Relaxed structures from a DFT study of Ru at the coincidence interface of Mo(110) with Si-terminated 3C-SiC(111)

They can include metastable forms and reference structures, such as a clean host or a free molecule. Learned potentials proposed many of the starting structures, and made any amorphous part.

A slab (C40Mo70RuSi40, net moment 1.9 μB), relaxed in r2SCAN with the first 32 atoms held:
151
Lattice="-2.7286 7.7175 0 -10.9142 0 0 0 0 34.14" pbc="T T F"
Si -5.492 0.038 13.994
Si -0.035 0.038 13.994
Si -10.912 3.148 14.042
Si -5.455 3.148 14.042
Si -8.202 4.701 14.045
Si -2.745 4.701 14.045
Si -10.917 6.227 13.978
Si -5.46 6.227 13.978
Si -8.182 1.572 14.055
Si -2.725 1.572 14.055
C -7.278 0.025 14.513
C -1.821 0.025 14.513
C -10.006 4.699 14.537
C -4.549 4.699 14.537
C -12.711 6.24 14.628
C -7.254 6.24 14.628
C -7.26 3.145 14.731
C -1.803 3.145 14.731
C -10.028 1.592 14.758
C -4.571 1.592 14.758
Mo -12.339 5.031 16.548
Mo -6.882 5.031 16.548
Mo -11.343 2.441 16.65
Mo -8.581 2.448 16.601
Mo -5.886 2.441 16.65
Mo -3.124 2.448 16.601
Mo -13.046 7.61 16.584
Mo -10.358 7.602 16.65
Mo -7.589 7.61 16.584
Mo -4.901 7.602 16.65
Mo -9.587 5.02 16.657
Mo -4.13 5.02 16.657
Ru -3.714 0.051 4.681
Si -5.318 0.047 6.397
Si -2.901 1.418 6.384
Si -5.617 6.405 6.384
Si -0.105 0.061 6.533
Si -8.223 1.579 6.475
Si -10.962 3.123 6.467
Si -5.513 3.109 6.544
Si -10.934 6.22 6.464
Si -8.218 4.702 6.556
Si -2.806 4.665 6.761
C -7.256 0.041 7.002
C -1.903 3.089 6.96
C -4.623 4.732 6.961
C -12.778 6.211 7.044
C -10.044 1.586 7.079
C -7.327 3.129 7.09
C -10.052 4.668 7.08
C -1.843 0.055 7.202
C -4.616 1.628 7.205
C -7.331 6.195 7.207
Si -7.282 0.043 8.942
Si -1.857 0.05 9.035
Si -10.041 1.596 8.983
Si -4.596 1.597 9.039
Si -7.315 3.126 8.997
Si -1.871 3.113 8.97
Si -10.037 4.677 8.987
Si -4.595 4.695 8.982
Si -12.766 6.221 8.998
Si -7.313 6.219 9.039
C -9.109 0.051 9.568
C -3.667 0.056 9.644
C -6.411 1.584 9.629
C -0.939 1.6 9.618
C -9.128 3.136 9.613
C -3.67 3.152 9.612
C -11.858 4.66 9.578
C -6.387 4.663 9.612
C -9.127 6.219 9.618
C -3.657 6.217 9.619
Si -9.107 0.048 11.482
Si -3.656 0.05 11.514
Si -6.402 1.587 11.518
Si -0.936 1.603 11.516
Si -9.12 3.14 11.516
Si -3.661 3.147 11.52
Si -11.846 4.67 11.492
Si -6.378 4.668 11.506
Si -9.122 6.218 11.507
Si -3.656 6.213 11.513
C -10.911 0.055 12.1
C -5.461 0.05 12.117
C -8.218 1.602 12.14
C -2.754 1.609 12.145
C -10.934 3.127 12.138
C -5.478 3.118 12.139
C -8.183 4.674 12.126
C -2.725 4.675 12.134
C -10.94 6.216 12.076
C -5.474 6.216 12.087
Mo -9.496 1.159 18.832
Mo -6.76 1.177 18.795
Mo -4.041 1.158 18.834
Mo -1.302 1.175 18.792
Mo -10.442 3.723 18.786
Mo -7.706 3.744 18.821
Mo -4.986 3.725 18.782
Mo -2.249 3.744 18.822
Mo -11.346 6.297 18.824
Mo -8.592 6.311 18.837
Mo -5.893 6.297 18.827
Mo -3.131 6.311 18.839
Mo -11.334 2.448 21.037
Mo -8.604 2.447 21.035
Mo -5.872 2.448 21.037
Mo -3.147 2.448 21.014
Mo -12.229 5.013 21.045
Mo -6.782 5.019 21.029
Mo -13.149 7.59 21.026
Mo -7.702 7.597 21.042
Mo -9.512 5.033 21.052
Mo -4.053 5.025 21.051
Mo -10.423 7.582 21.06
Mo -4.967 7.589 21.059
Mo -1.328 1.163 23.25
Mo -6.786 1.145 23.275
Mo -9.514 1.161 23.275
Mo -4.065 1.152 23.276
Mo -10.42 3.748 23.279
Mo -7.694 3.732 23.273
Mo -4.963 3.729 23.254
Mo -2.228 3.742 23.274
Mo -11.332 6.315 23.285
Mo -8.604 6.295 23.287
Mo -5.882 6.308 23.254
Mo -3.139 6.302 23.256
Mo -8.603 2.446 25.471
Mo -5.891 2.44 25.494
Mo -3.146 2.445 25.511
Mo -11.316 2.453 25.494
Mo -12.246 5.03 25.541
Mo -9.524 5.024 25.523
Mo -6.797 5.024 25.504
Mo -4.065 5.022 25.478
Mo -13.139 7.585 25.504
Mo -10.412 7.586 25.523
Mo -7.691 7.579 25.54
Mo -4.957 7.587 25.479
Mo -1.294 1.115 27.631
Mo -9.602 1.221 27.612
Mo -4.002 1.179 27.567
Mo -6.817 1.29 27.57
Mo -10.393 3.598 27.568
Mo -7.605 3.667 27.612
Mo -2.293 3.711 27.569
Mo -5.002 3.773 27.629
Mo -5.766 6.283 27.633
Mo -3.258 6.325 27.634

A slab (C40Mo69RuSi40, net moment 2 μB), relaxed in r2SCAN with the first 32 atoms held:
150
Lattice="-2.7286 7.7175 0 -10.9142 0 0 0 0 34.14" pbc="T T F"
Si -5.492 0.038 13.994
Si -0.035 0.038 13.994
Si -10.912 3.148 14.042
Si -5.455 3.148 14.042
Si -8.202 4.701 14.045
Si -2.745 4.701 14.045
Si -10.917 6.227 13.978
Si -5.46 6.227 13.978
Si -8.182 1.572 14.055
Si -2.725 1.572 14.055
C -7.278 0.025 14.513
C -1.821 0.025 14.513
C -10.006 4.699 14.537
C -4.549 4.699 14.537
C -12.711 6.24 14.628
C -7.254 6.24 14.628
C -7.26 3.145 14.731
C -1.803 3.145 14.731
C -10.028 1.592 14.758
C -4.571 1.592 14.758
Mo -12.339 5.031 16.548
Mo -6.882 5.031 16.548
Mo -11.343 2.441 16.65
Mo -8.581 2.448 16.601
Mo -5.886 2.441 16.65
Mo -3.124 2.448 16.601
Mo -13.046 7.61 16.584
Mo -10.358 7.602 16.65
Mo -7.589 7.61 16.584
Mo -4.901 7.602 16.65
Mo -9.587 5.02 16.657
Mo -4.13 5.02 16.657
Si -5.511 0.048 6.502
Si -0.053 0.048 6.502
Si -8.242 1.587 6.505
Si -2.785 1.587 6.505
Si -10.969 3.136 6.501
Si -5.512 3.136 6.501
Si -8.239 4.677 6.5
Si -2.781 4.677 6.5
Si -10.966 6.224 6.502
Si -5.509 6.224 6.502
C -7.318 0.047 7.099
C -1.861 0.047 7.099
C -10.051 1.594 7.099
C -4.594 1.594 7.099
C -7.324 3.131 7.096
C -1.866 3.131 7.096
C -10.049 4.68 7.095
C -4.592 4.68 7.095
C -12.775 6.221 7.095
C -7.318 6.221 7.094
Si -7.311 0.047 8.999
Si -1.854 0.047 8.999
Si -10.044 1.594 9.001
Si -4.587 1.594 9.001
Si -7.317 3.132 8.998
Si -1.86 3.132 8.998
Si -10.041 4.679 8.997
Si -4.584 4.679 8.997
Si -12.766 6.221 8.997
Si -7.309 6.221 8.996
C -9.122 0.054 9.606
C -3.665 0.054 9.605
C -6.401 1.59 9.62
C -0.944 1.59 9.62
C -9.128 3.137 9.62
C -3.671 3.137 9.62
C -11.852 4.671 9.606
C -6.395 4.671 9.606
C -9.117 6.221 9.612
C -3.66 6.221 9.612
Si -3.654 0.05 11.498
Si -9.112 0.05 11.498
Si -6.394 1.593 11.516
Si -0.937 1.593 11.516
Si -9.121 3.14 11.52
Si -3.664 3.14 11.52
Si -11.844 4.674 11.501
Si -6.387 4.675 11.5
Si -9.115 6.217 11.507
Si -3.658 6.217 11.507
C -10.913 0.052 12.111
C -5.456 0.053 12.111
C -8.213 1.604 12.144
C -2.756 1.604 12.143
C -10.936 3.124 12.139
C -5.479 3.124 12.139
C -8.185 4.675 12.132
C -2.728 4.674 12.132
C -10.934 6.219 12.082
C -5.477 6.219 12.082
Mo -9.498 1.159 18.833
Mo -6.761 1.178 18.796
Mo -4.04 1.159 18.834
Mo -1.302 1.176 18.792
Mo -10.442 3.725 18.786
Mo -7.706 3.744 18.823
Mo -4.986 3.727 18.784
Mo -2.248 3.744 18.822
Mo -11.347 6.298 18.824
Mo -8.591 6.312 18.838
Mo -5.893 6.298 18.825
Mo -3.132 6.312 18.84
Mo -11.335 2.449 21.039
Mo -5.871 2.448 21.038
Mo -3.146 2.449 21.014
Mo -8.602 2.451 21.034
Mo -12.229 5.015 21.044
Mo -6.782 5.021 21.032
Mo -4.054 5.025 21.049
Mo -13.149 7.592 21.025
Mo -7.703 7.597 21.041
Mo -9.514 5.034 21.055
Mo -10.422 7.584 21.059
Mo -4.967 7.591 21.061
Mo -6.787 1.146 23.276
Mo -9.514 1.162 23.276
Mo -4.065 1.155 23.276
Mo -1.328 1.164 23.258
Mo -7.691 3.735 23.271
Mo -4.96 3.728 23.257
Mo -2.227 3.743 23.275
Mo -10.416 3.754 23.275
Mo -11.334 6.318 23.288
Mo -8.604 6.298 23.287
Mo -5.885 6.306 23.252
Mo -3.137 6.305 23.258
Mo -8.596 2.443 25.474
Mo -5.888 2.443 25.499
Mo -3.142 2.446 25.513
Mo -11.308 2.47 25.485
Mo -9.52 5.023 25.529
Mo -6.799 5.027 25.511
Mo -4.055 5.024 25.477
Mo -13.139 7.591 25.503
Mo -10.414 7.587 25.531
Mo -7.691 7.59 25.544
Mo -4.972 7.575 25.464
Mo -12.254 5.03 25.556
Ru -1.292 1.124 27.541
Mo -10.393 3.584 27.547
Mo -9.57 1.244 27.597
Mo -4.013 1.212 27.576
Mo -6.806 1.291 27.587
Mo -7.6 3.667 27.616
Mo -2.316 3.719 27.586
Mo -4.993 3.772 27.632
Mo -5.749 6.305 27.603
Mo -3.254 6.294 27.612

A slab (C40Mo69RuSi40, net moment 2 μB), relaxed in r2SCAN with the first 32 atoms held:
150
Lattice="-2.7286 7.7175 0 -10.9142 0 0 0 0 34.14" pbc="T T F"
Si -5.492 0.038 13.994
Si -0.035 0.038 13.994
Si -10.912 3.148 14.042
Si -5.455 3.148 14.042
Si -8.202 4.701 14.045
Si -2.745 4.701 14.045
Si -10.917 6.227 13.978
Si -5.46 6.227 13.978
Si -8.182 1.572 14.055
Si -2.725 1.572 14.055
C -7.278 0.025 14.513
C -1.821 0.025 14.513
C -10.006 4.699 14.537
C -4.549 4.699 14.537
C -12.711 6.24 14.628
C -7.254 6.24 14.628
C -7.26 3.145 14.731
C -1.803 3.145 14.731
C -10.028 1.592 14.758
C -4.571 1.592 14.758
Mo -12.339 5.031 16.548
Mo -6.882 5.031 16.548
Mo -11.343 2.441 16.65
Mo -8.581 2.448 16.601
Mo -5.886 2.441 16.65
Mo -3.124 2.448 16.601
Mo -13.046 7.61 16.584
Mo -10.358 7.602 16.65
Mo -7.589 7.61 16.584
Mo -4.901 7.602 16.65
Mo -9.587 5.02 16.657
Mo -4.13 5.02 16.657
Si -5.511 0.048 6.502
Si -0.054 0.048 6.502
Si -8.242 1.587 6.505
Si -2.785 1.587 6.505
Si -10.969 3.136 6.501
Si -5.512 3.136 6.501
Si -8.239 4.677 6.5
Si -2.781 4.677 6.5
Si -10.966 6.224 6.502
Si -5.509 6.224 6.502
C -7.318 0.047 7.099
C -1.861 0.047 7.099
C -10.051 1.594 7.099
C -4.594 1.594 7.099
C -7.324 3.131 7.096
C -1.867 3.131 7.096
C -10.049 4.68 7.095
C -4.592 4.68 7.095
C -12.775 6.221 7.094
C -7.318 6.221 7.094
Si -7.311 0.047 8.998
Si -1.854 0.047 8.999
Si -10.044 1.594 9.001
Si -4.587 1.594 9.001
Si -7.317 3.132 8.998
Si -1.86 3.132 8.998
Si -10.041 4.679 8.997
Si -4.584 4.679 8.997
Si -12.766 6.221 8.996
Si -7.309 6.221 8.996
C -9.122 0.054 9.605
C -3.665 0.054 9.605
C -6.401 1.59 9.619
C -0.944 1.59 9.62
C -9.128 3.137 9.62
C -3.671 3.137 9.62
C -11.852 4.671 9.606
C -6.395 4.671 9.606
C -9.117 6.221 9.611
C -3.66 6.221 9.612
Si -9.112 0.05 11.498
Si -3.655 0.05 11.498
Si -6.394 1.593 11.516
Si -0.937 1.593 11.516
Si -9.121 3.14 11.52
Si -3.664 3.14 11.52
Si -11.844 4.674 11.501
Si -6.387 4.675 11.5
Si -9.115 6.217 11.507
Si -3.658 6.217 11.507
C -10.913 0.052 12.111
C -5.456 0.052 12.111
C -8.213 1.604 12.144
C -2.756 1.604 12.143
C -10.937 3.124 12.139
C -5.48 3.124 12.139
C -8.185 4.675 12.132
C -2.728 4.674 12.132
C -10.934 6.219 12.082
C -5.477 6.219 12.082
Mo -9.497 1.159 18.832
Mo -6.761 1.18 18.796
Mo -4.041 1.159 18.834
Mo -1.302 1.178 18.793
Mo -10.441 3.725 18.786
Mo -7.706 3.746 18.82
Mo -4.987 3.726 18.783
Mo -2.249 3.745 18.822
Mo -11.346 6.299 18.825
Mo -8.592 6.313 18.836
Mo -5.891 6.3 18.827
Mo -3.131 6.312 18.84
Mo -11.336 2.447 21.038
Mo -8.603 2.45 21.035
Mo -5.873 2.451 21.036
Mo -3.146 2.451 21.015
Mo -12.229 5.015 21.046
Mo -6.784 5.021 21.03
Mo -13.149 7.593 21.028
Mo -7.702 7.601 21.04
Mo -9.512 5.034 21.052
Mo -4.053 5.028 21.052
Mo -10.424 7.585 21.057
Mo -4.97 7.59 21.059
Mo -6.789 1.15 23.274
Mo -9.518 1.159 23.267
Mo -4.069 1.16 23.278
Mo -1.329 1.168 23.252
Mo -10.419 3.748 23.279
Mo -7.691 3.74 23.281
Mo -4.968 3.736 23.254
Mo -2.23 3.745 23.279
Mo -11.331 6.312 23.285
Mo -8.605 6.296 23.282
Mo -5.88 6.316 23.253
Mo -3.138 6.306 23.26
Mo -8.627 2.432 25.462
Mo -11.323 2.454 25.495
Mo -5.895 2.45 25.503
Mo -3.143 2.453 25.51
Mo -12.231 5.03 25.545
Mo -9.52 5.013 25.524
Mo -4.068 5.023 25.495
Mo -6.801 5.054 25.498
Mo -13.141 7.582 25.511
Mo -10.4 7.585 25.521
Mo -7.702 7.586 25.524
Mo -4.963 7.588 25.492
Ru -7.607 3.657 27.517
Mo -1.292 1.129 27.631
Mo -9.592 1.242 27.588
Mo -4.029 1.191 27.57
Mo -6.755 1.277 27.552
Mo -10.378 3.605 27.588
Mo -2.275 3.712 27.584
Mo -4.952 3.759 27.637
Mo -5.802 6.28 27.605
Mo -3.265 6.309 27.623

A slab (C40Mo69RuSi40, net moment 2.2 μB), relaxed in r2SCAN with the first 32 atoms held:
150
Lattice="-2.7286 7.7175 0 -10.9142 0 0 0 0 34.14" pbc="T T F"
Si -5.492 0.038 13.994
Si -0.035 0.038 13.994
Si -10.912 3.148 14.042
Si -5.455 3.148 14.042
Si -8.202 4.701 14.045
Si -2.745 4.701 14.045
Si -10.917 6.227 13.978
Si -5.46 6.227 13.978
Si -8.182 1.572 14.055
Si -2.725 1.572 14.055
C -7.278 0.025 14.513
C -1.821 0.025 14.513
C -10.006 4.699 14.537
C -4.549 4.699 14.537
C -12.711 6.24 14.628
C -7.254 6.24 14.628
C -7.26 3.145 14.731
C -1.803 3.145 14.731
C -10.028 1.592 14.758
C -4.571 1.592 14.758
Mo -12.339 5.031 16.548
Mo -6.882 5.031 16.548
Mo -11.343 2.441 16.65
Mo -8.581 2.448 16.601
Mo -5.886 2.441 16.65
Mo -3.124 2.448 16.601
Mo -13.046 7.61 16.584
Mo -10.358 7.602 16.65
Mo -7.589 7.61 16.584
Mo -4.901 7.602 16.65
Mo -9.587 5.02 16.657
Mo -4.13 5.02 16.657
Ru -7.319 0.047 4.979
Si -5.582 0.046 6.531
Si -0.039 0.048 6.477
Si -8.205 1.534 6.529
Si -2.788 1.579 6.49
Si -10.968 3.14 6.486
Si -5.52 3.126 6.472
Si -8.251 4.68 6.474
Si -2.775 4.674 6.482
Si -5.513 6.227 6.484
Si -10.931 6.278 6.53
C -1.853 0.044 7.08
C -10.036 1.596 7.073
C -4.606 1.58 7.073
C -7.332 3.127 7.07
C -1.868 3.125 7.083
C -10.057 4.69 7.079
C -4.594 4.676 7.071
C -12.761 6.22 7.071
C -7.331 6.228 7.067
C -7.323 0.048 7.283
Si -1.851 0.045 8.983
Si -10.04 1.592 8.992
Si -4.592 1.59 8.992
Si -7.319 3.129 8.988
Si -1.86 3.13 8.986
Si -10.042 4.682 8.994
Si -4.584 4.677 8.977
Si -12.762 6.221 8.989
Si -7.314 6.222 8.986
Si -7.312 0.046 9.091
C -9.134 0.053 9.63
C -3.665 0.052 9.594
C -6.397 1.601 9.642
C -0.941 1.589 9.606
C -9.128 3.137 9.61
C -3.673 3.135 9.605
C -11.852 4.67 9.599
C -6.397 4.671 9.588
C -9.112 6.21 9.637
C -3.659 6.218 9.596
Si -9.122 0.049 11.511
Si -3.654 0.05 11.492
Si -6.39 1.601 11.528
Si -0.937 1.593 11.51
Si -9.12 3.138 11.517
Si -3.663 3.139 11.512
Si -11.844 4.674 11.497
Si -6.386 4.674 11.493
Si -9.11 6.209 11.521
Si -3.658 6.215 11.499
C -10.92 0.051 12.114
C -5.454 0.053 12.113
C -8.214 1.605 12.145
C -2.756 1.604 12.136
C -10.936 3.123 12.134
C -5.476 3.129 12.14
C -8.181 4.669 12.134
C -2.728 4.674 12.125
C -10.935 6.218 12.084
C -5.477 6.218 12.075
Mo -9.497 1.16 18.833
Mo -6.762 1.178 18.795
Mo -4.042 1.159 18.834
Mo -1.302 1.175 18.796
Mo -10.44 3.722 18.785
Mo -7.706 3.746 18.822
Mo -4.987 3.724 18.782
Mo -2.248 3.744 18.823
Mo -11.348 6.297 18.822
Mo -8.592 6.311 18.84
Mo -5.894 6.299 18.823
Mo -3.133 6.31 18.837
Mo -11.337 2.449 21.033
Mo -8.602 2.447 21.036
Mo -5.871 2.451 21.047
Mo -3.152 2.454 21.018
Mo -12.231 5.013 21.04
Mo -6.774 5.013 21.032
Mo -4.052 5.033 21.043
Mo -13.142 7.593 21.035
Mo -7.702 7.6 21.037
Mo -9.516 5.034 21.058
Mo -10.421 7.587 21.062
Mo -4.969 7.589 21.059
Mo -1.324 1.169 23.244
Mo -5.881 6.309 23.249
Mo -6.792 1.141 23.287
Mo -9.528 1.171 23.265
Mo -4.066 1.152 23.28
Mo -10.419 3.748 23.277
Mo -7.694 3.729 23.278
Mo -4.966 3.721 23.275
Mo -2.228 3.751 23.262
Mo -11.327 6.333 23.297
Mo -8.589 6.297 23.266
Mo -3.137 6.304 23.257
Mo -10.406 7.569 25.444
Mo -8.567 2.435 25.513
Mo -5.897 2.441 25.536
Mo -3.13 2.434 25.513
Mo -11.333 2.474 25.477
Mo -12.254 5.042 25.548
Mo -9.521 5.031 25.502
Mo -6.816 5.039 25.495
Mo -4.065 5.011 25.488
Mo -13.143 7.604 25.523
Mo -7.706 7.613 25.515
Mo -4.95 7.583 25.48
Mo -3.964 1.176 27.532
Mo -7.664 3.77 27.487
Mo -1.29 1.134 27.649
Mo -9.684 1.306 27.607
Mo -10.434 3.636 27.568
Mo -2.267 3.709 27.572
Mo -4.983 3.768 27.577
Mo -5.774 6.287 27.601
Mo -3.241 6.336 27.631

A slab (C40Mo69RuSi40, net moment 9.8 μB), relaxed in r2SCAN with the first 32 atoms held:
150
Lattice="-2.7286 7.7175 0 -10.9142 0 0 0 0 34.14" pbc="T T F"
Si -5.492 0.038 13.994
Si -0.035 0.038 13.994
Si -10.912 3.148 14.042
Si -5.455 3.148 14.042
Si -8.202 4.701 14.045
Si -2.745 4.701 14.045
Si -10.917 6.227 13.978
Si -5.46 6.227 13.978
Si -8.182 1.572 14.055
Si -2.725 1.572 14.055
C -7.278 0.025 14.513
C -1.821 0.025 14.513
C -10.006 4.699 14.537
C -4.549 4.699 14.537
C -12.711 6.24 14.628
C -7.254 6.24 14.628
C -7.26 3.145 14.731
C -1.803 3.145 14.731
C -10.028 1.592 14.758
C -4.571 1.592 14.758
Mo -12.339 5.031 16.548
Mo -6.882 5.031 16.548
Mo -11.343 2.441 16.65
Mo -8.581 2.448 16.601
Mo -5.886 2.441 16.65
Mo -3.124 2.448 16.601
Mo -13.046 7.61 16.584
Mo -10.358 7.602 16.65
Mo -7.589 7.61 16.584
Mo -4.901 7.602 16.65
Mo -9.587 5.02 16.657
Mo -4.13 5.02 16.657
Si -5.509 0.048 6.498
Si -0.052 0.048 6.498
Si -8.241 1.59 6.499
Si -2.784 1.59 6.499
Si -10.969 3.135 6.498
Si -5.512 3.135 6.498
Si -8.238 4.677 6.497
Si -2.781 4.677 6.497
Si -10.966 6.221 6.496
Si -5.508 6.221 6.496
C -7.32 0.047 7.096
C -1.863 0.047 7.096
C -10.052 1.593 7.099
C -4.595 1.593 7.099
C -7.323 3.133 7.097
C -1.866 3.133 7.097
C -10.049 4.678 7.096
C -4.592 4.678 7.096
C -12.776 6.222 7.094
C -7.319 6.221 7.094
Si -7.312 0.047 8.997
Si -1.855 0.047 8.997
Si -10.045 1.594 9.001
Si -4.588 1.594 9.001
Si -7.317 3.133 8.999
Si -1.86 3.133 8.999
Si -10.041 4.678 8.998
Si -4.584 4.678 8.998
Si -12.767 6.221 8.996
Si -7.309 6.221 8.996
C -9.122 0.053 9.604
C -3.665 0.053 9.604
C -6.401 1.59 9.618
C -0.944 1.59 9.618
C -9.128 3.137 9.619
C -3.671 3.137 9.619
C -11.852 4.672 9.606
C -6.395 4.672 9.605
C -9.118 6.221 9.61
C -3.661 6.221 9.61
Si -9.112 0.05 11.498
Si -3.654 0.05 11.497
Si -6.395 1.593 11.515
Si -0.938 1.593 11.515
Si -9.121 3.14 11.52
Si -3.664 3.14 11.52
Si -11.844 4.675 11.501
Si -6.387 4.675 11.5
Si -9.115 6.217 11.506
Si -3.658 6.217 11.507
C -10.913 0.052 12.11
C -5.456 0.052 12.11
C -8.213 1.604 12.143
C -2.756 1.604 12.142
C -10.937 3.124 12.138
C -5.48 3.124 12.138
C -8.185 4.675 12.131
C -2.728 4.674 12.13
C -10.934 6.219 12.081
C -5.477 6.219 12.081
Mo -9.496 1.159 18.833
Mo -6.76 1.179 18.797
Mo -4.041 1.158 18.834
Mo -1.302 1.176 18.793
Mo -10.441 3.723 18.786
Mo -7.705 3.745 18.822
Mo -4.985 3.726 18.783
Mo -2.248 3.745 18.82
Mo -11.346 6.298 18.826
Mo -8.592 6.311 18.835
Mo -5.892 6.299 18.827
Mo -3.132 6.312 18.839
Mo -8.603 2.448 21.037
Mo -5.871 2.449 21.038
Mo -3.146 2.449 21.014
Mo -11.331 2.451 21.038
Mo -12.228 5.015 21.044
Mo -6.783 5.02 21.028
Mo -13.147 7.592 21.027
Mo -7.699 7.6 21.045
Mo -9.51 5.034 21.053
Mo -4.05 5.027 21.051
Mo -10.422 7.582 21.061
Mo -4.967 7.59 21.058
Mo -1.324 1.162 23.247
Mo -4.965 3.729 23.248
Mo -6.785 1.144 23.278
Mo -4.066 1.15 23.286
Mo -9.513 1.159 23.277
Mo -10.415 3.747 23.279
Mo -7.689 3.729 23.277
Mo -2.224 3.747 23.27
Mo -11.331 6.315 23.283
Mo -8.605 6.291 23.28
Mo -5.881 6.308 23.257
Mo -3.144 6.305 23.261
Mo -11.315 2.448 25.498
Mo -8.596 2.444 25.479
Mo -5.878 2.436 25.498
Mo -3.122 2.477 25.476
Mo -12.236 5.033 25.544
Mo -9.528 5.021 25.527
Mo -6.794 5.024 25.507
Mo -4.071 5.02 25.48
Mo -7.716 7.545 25.532
Mo -13.142 7.585 25.508
Mo -10.407 7.59 25.537
Mo -4.963 7.597 25.484
Ru -3.995 1.161 27.447
Mo -2.307 3.68 27.541
Mo -9.617 1.219 27.628
Mo -6.796 1.297 27.576
Mo -10.404 3.59 27.581
Mo -7.608 3.646 27.607
Mo -5.001 3.777 27.643
Mo -5.76 6.285 27.643
Mo -3.289 6.313 27.635
Mo -1.261 1.108 27.659

A slab (C40Mo69RuSi40, net moment 9.8 μB), relaxed in r2SCAN with the first 32 atoms held:
150
Lattice="-2.7286 7.7175 0 -10.9142 0 0 0 0 34.14" pbc="T T F"
Si -5.492 0.038 13.994
Si -0.035 0.038 13.994
Si -10.912 3.148 14.042
Si -5.455 3.148 14.042
Si -8.202 4.701 14.045
Si -2.745 4.701 14.045
Si -10.917 6.227 13.978
Si -5.46 6.227 13.978
Si -8.182 1.572 14.055
Si -2.725 1.572 14.055
C -7.278 0.025 14.513
C -1.821 0.025 14.513
C -10.006 4.699 14.537
C -4.549 4.699 14.537
C -12.711 6.24 14.628
C -7.254 6.24 14.628
C -7.26 3.145 14.731
C -1.803 3.145 14.731
C -10.028 1.592 14.758
C -4.571 1.592 14.758
Mo -12.339 5.031 16.548
Mo -6.882 5.031 16.548
Mo -11.343 2.441 16.65
Mo -8.581 2.448 16.601
Mo -5.886 2.441 16.65
Mo -3.124 2.448 16.601
Mo -13.046 7.61 16.584
Mo -10.358 7.602 16.65
Mo -7.589 7.61 16.584
Mo -4.901 7.602 16.65
Mo -9.587 5.02 16.657
Mo -4.13 5.02 16.657
Si -5.509 0.048 6.498
Si -0.052 0.048 6.498
Si -8.241 1.59 6.499
Si -2.784 1.59 6.499
Si -10.969 3.135 6.498
Si -5.512 3.135 6.498
Si -8.239 4.677 6.498
Si -2.781 4.677 6.498
Si -10.966 6.221 6.496
Si -5.508 6.221 6.496
C -7.32 0.047 7.096
C -1.863 0.047 7.096
C -10.052 1.593 7.099
C -4.595 1.593 7.099
C -7.324 3.133 7.097
C -1.866 3.133 7.097
C -10.049 4.678 7.096
C -4.592 4.678 7.096
C -12.776 6.221 7.094
C -7.319 6.221 7.094
Si -7.312 0.047 8.997
Si -1.855 0.047 8.997
Si -10.045 1.594 9.001
Si -4.588 1.594 9.001
Si -7.317 3.133 8.999
Si -1.86 3.133 8.999
Si -10.041 4.678 8.998
Si -4.584 4.678 8.998
Si -12.767 6.221 8.997
Si -7.31 6.221 8.996
C -9.122 0.053 9.605
C -3.665 0.053 9.604
C -6.401 1.59 9.618
C -0.944 1.59 9.618
C -9.128 3.137 9.62
C -3.671 3.137 9.619
C -11.853 4.672 9.606
C -6.395 4.672 9.605
C -9.118 6.221 9.61
C -3.661 6.221 9.61
Si -9.112 0.05 11.498
Si -3.655 0.05 11.498
Si -6.395 1.593 11.515
Si -0.938 1.593 11.515
Si -9.121 3.14 11.52
Si -3.664 3.139 11.52
Si -11.844 4.675 11.501
Si -6.387 4.675 11.5
Si -9.115 6.217 11.507
Si -3.658 6.217 11.507
C -10.914 0.052 12.11
C -5.456 0.052 12.11
C -8.213 1.604 12.143
C -2.756 1.604 12.142
C -10.937 3.124 12.138
C -5.48 3.124 12.138
C -8.185 4.675 12.131
C -2.728 4.674 12.13
C -10.934 6.219 12.081
C -5.477 6.219 12.081
Mo -9.497 1.16 18.834
Mo -6.762 1.178 18.796
Mo -4.043 1.159 18.834
Mo -1.303 1.176 18.793
Mo -10.442 3.724 18.787
Mo -7.707 3.745 18.821
Mo -4.987 3.726 18.781
Mo -2.249 3.744 18.822
Mo -11.348 6.297 18.824
Mo -8.594 6.313 18.837
Mo -5.894 6.298 18.827
Mo -3.131 6.312 18.838
Mo -11.335 2.448 21.039
Mo -8.605 2.448 21.038
Mo -5.875 2.451 21.036
Mo -3.147 2.452 21.016
Mo -12.229 5.015 21.045
Mo -6.781 5.021 21.027
Mo -13.15 7.593 21.03
Mo -7.704 7.6 21.041
Mo -9.515 5.034 21.052
Mo -4.053 5.029 21.05
Mo -10.424 7.587 21.063
Mo -4.968 7.591 21.057
Mo -4.964 3.734 23.25
Mo -6.791 1.144 23.287
Mo -9.514 1.159 23.28
Mo -4.065 1.154 23.272
Mo -1.327 1.164 23.255
Mo -10.42 3.743 23.284
Mo -7.7 3.733 23.268
Mo -2.227 3.742 23.276
Mo -11.333 6.313 23.286
Mo -8.608 6.299 23.284
Mo -5.889 6.316 23.253
Mo -3.14 6.301 23.255
Mo -11.319 2.449 25.501
Mo -8.593 2.445 25.474
Mo -3.149 2.44 25.514
Mo -5.867 2.462 25.464
Mo -9.525 5.026 25.518
Mo -6.809 5.034 25.493
Mo -4.06 5.026 25.478
Mo -13.134 7.587 25.517
Mo -10.422 7.554 25.54
Mo -7.704 7.599 25.547
Mo -4.965 7.587 25.483
Mo -12.251 5.022 25.551
Ru -6.863 1.337 27.491
Mo -1.303 1.115 27.643
Mo -9.609 1.21 27.627
Mo -4.021 1.152 27.575
Mo -10.361 3.581 27.58
Mo -7.662 3.724 27.576
Mo -2.316 3.689 27.573
Mo -5.015 3.756 27.593
Mo -5.77 6.271 27.626
Mo -3.265 6.323 27.634
